Simulation summary

An O atom (bonded to 2 Ga and 1 Zn at 1.84 to 1.96 Å) in amorphous InGaZnO4 generated with a cooling rate of 270 K/ps (defect-free, quenched sample 2) was studied in r2SCAN with semicore states (remark: such values missed their lab check; a learned potential made the glass), where its ¹⁷O quadrupolar coupling constant C_Q equals 4.75 MHz.